Calculated properties

According to r2SCAN, rhombohedral nickel iron chromium oxide NiFe2CrO6 (#146) has an E_f of -1.71 eV/atom.
At the r²SCAN+U level, tetragonal lithium iron indium oxide Li2FeInO4 (#119) shows an E_f of -1.96 eV/atom.
At the r²SCAN+rVV10 level, hexagonal thallium yttrium copper telluride Tl2YCuTe3 (#194) shows an E_f of -0.78 eV/atom.
At the r2SCAN level, trigonal RbLu2OF5 (#156) shows an E_f of -3.93 eV/atom.
At the r2SCAN level, cubic LiFe5O8 (lithium ferrite) (#216) shows an E_f of -1.70 eV/atom.
At the r2SCAN level, cubic lithium europium aluminum hydride LiEuAlH6 (#216) shows an E_f of -0.39 eV/atom.
At the r2SCAN level, trigonal cesium lithium germanide Cs2Li2Ge (#164) shows an E_f of -0.15 eV/atom.
At the r2SCAN level, rhombohedral lutetium tin niobium oxide LuSn2NbO6 (#148) shows an E_f of -2.40 eV/atom.
At the r²SCAN+rVV10 level, K2LiInP2 (Ibam) shows an E_f of -0.65 eV/atom.
According to r2SCAN, tetragonal LiAl(SO4)2 (lithium aluminum sulfate) (#81) has an E_f of -1.97 eV/atom.
At the PBE level, D024 TiPt3 shows an E_f of -0.86 eV/atom.
According to r2SCAN, tetragonal nickel cobalt silicide Ni2CoSi (#139) has an E_f of -0.30 eV/atom.
According to r2SCAN, rhombohedral praseodymium yttrium sulfide PrYS3 (#155) has an E_f of -2.35 eV/atom.
According to r2SCAN, rhombohedral Lu-Mg-Co compound Lu2Mg2Co15 (#166) has an E_f of -0.04 eV/atom.
According to r2SCAN, orthorhombic Rb-Au-Sn compound Rb2AuSn (#63) has an E_f of -0.29 eV/atom.
According to r2SCAN, tetragonal potassium copper iron selenide KCuFeSe2 (#119) has an E_f of -0.69 eV/atom.